delafossite CuGaO2 (R-3m), at 5 GPa by DFT (PBEsol) => static dielectric constant 10.3
Ca2SrNa3AsSb2 (Amm2) by DFT (PBEsol) (remark: doubtful) => static dielectric constant 18.5